Calculated properties

- InMg₂N₄Sb [Pmn2₁], Mg-site Ag, 1 of 16 replaced: HISS calculated ε(lowest unoccupied) − ε(highest occupied) 1.545 eV, total magnetization of the cell 1 Bohr magnetons, max. atomic spin moment ms 0.402 Bohr magnetons
- MgCdTaPd9 [I4/mmm]: optPBE-vdW (remark: doubtful: it includes the strain energy of another functional's geometry) formation enthalpy -0.43 eV/atom
- In3Ga2As4Sb [Cm]: hybrid DFT (HSE06) calculated energy band gap 0.00 eV
- Ta3TiPt2Al6 [P3m1]: DFT (r2SCAN) formation enthalpy -0.71 eV/atom
- S₄ScTa [P2/m], S-site Bi (next to 2 Sc and 1 Ta), 1 of 16 replaced: vdW-DF-cx calculated ε(lowest unoccupied) − ε(highest occupied) 0.000 eV
- Cs₂O₁₃V₅ [I4mm]: DFT (r2SCAN) max. atomic spin moment ms 0.603 Bohr magnetons
- Co₃Ir₂(110) slab [I4/mmm], 5.6 Å slab: PBEsol+DMFT largest screened d-shell local moment in the paramagnetic phase 1.349 Bohr magnetons, largest instantaneous d-electron local moment 1.790 Bohr magnetons, ratio of the quasiparticle effective mass to the band mass 2.718
- Al₂PtRu [P4/mmm]: PBEsol+DMFT largest screened d-shell local moment in the paramagnetic phase 0.033 Bohr magnetons, largest instantaneous d-electron local moment 1.362 Bohr magnetons
- Al₈Ga₄La₂PdPt [I4/mmm]: hybrid DFT (HSE06) bulk elastic modulus 97 GPa
- MgO₃Zn₂(10-10) slab [P-3m1], 10.4 Å slab: AM05 E_vac − E_CBM 4.68 eV
- SrCuO6I [P312], neutral O interstitial, 27-atom cell: hybrid DFT (HSE06) maximum atomic displacement in the host lattice 0.332 Å
- tungsten dioxydichloride (WO₂Cl₂), 2D sheet: hybrid DFT (HSE06) calculated widest band gap in the vicinity of the Fermi level 3.151 eV, calculated ε(lowest unoccupied) − ε(highest occupied) 3.151 eV
- SSc₂Si(11-20) slab [R-3m], 5.5 Å slab: DFT (r2SCAN) density of states within about 0.2 eV of the Fermi energy 0.800 states/eV per atom
- Rh₃Sn₇ [Im-3m], neutral antisite Rh on the Sn sublattice (7-fold site), 40-atom supercell, Rh-rich conditions: DFT (LDA) (remark: doubtful: it includes the strain energy of another functional's geometry) E_f -0.16 eV
- Mg₂Pd₃Sc₃ [P6₃/mcm], Sc-site Lu, 1 of 12 replaced: DFT (r2SCAN) lattice parameter a 7.950 Å, c-axis lattice parameter 5.523 Å, average of the 15 shortest interatomic distances from the doping site 3.236 Å, relative change in volume per atom 0.750 %
- Ag2HgSe2 [P-1]: rev-vdW-DF2 calculated widest band gap in the vicinity of the Fermi level 0.626 eV, calculated ε(lowest unoccupied) − ε(highest occupied) 0.626 eV
- Sb4S3Se3 [Pmc21]: rev-vdW-DF2 electron band mass 0.39 m₀
- AuIn2SnBi [P3m1], (11-20) surface, 4.5 Å film: DFT (PBEsol) calculated energy band gap 0.00 eV
- Co₄Ga₃V(100) slab [I4/mmm], 4.0 Å slab: DFT (r2SCAN) (remark: doubtful) density of states within about 0.2 eV of the Fermi energy 0.554 states/eV per atom, spin polarisation of the electronic states near the Fermi level -41.90 %, max. atomic spin moment ms 1.373 Bohr magnetons
- Na₄Se₄Sn(001) slab [P-42₁c], 10.9 Å slab: hybrid DFT (HSE06) calculated lowest direct bandgap 2.617 eV
- Al₅Co₂Pt₂Ru [Amm2]: DFT (PBEsol) average volume per atom 12.9 Å3/atom
- SnSSe [P63mc], sheet, 4 layers: PBE0@PBE (remark: doubtful) valence band maximum below the vacuum level 7.26 eV
- FPtS₄ [P-1], F-site Cl, 1 of 4 replaced: HSE06+D3(BJ) calculated widest band gap in the vicinity of the Fermi level 2.655 eV, calculated ε(lowest unoccupied) − ε(highest occupied) 2.655 eV
- Rb4I3BrF4 [Amm2]: hybrid DFT (HSE06) formation enthalpy -1.87 eV/atom